Calculated properties

formula & space group & case & method & remark & result \\
\hline
orthorhombic Rb₂Cu₂OSe & Amm2 & - & r²SCAN+D3(BJ) & doubtful & hole mass (harmonic mean over directions) 0.591 m_e \\
hexagonal ScInTe₂ & P6₃/mmc & - & r²SCAN & - & density 5.580 g/cm³; mean distance to the nearest neighbour 3.059 Å; lattice constant a 4.201 Å; lattice constant c 16.16 Å; mean distance from the Te site to its 3 nearest neighbours 2.950 Å \\
monoclinic CaNb₂O₆ & C2/m & in the unit cell of SrNb₂O₆ & SCAN & - & theoretical smallest direct gap 4.086 eV \\
γ′-Ni3Al & Pm-3m & -1% uniaxial strain along [001] & PET-OMat-S (machine-learned potential) & - & volume 11 Å³ per atom \\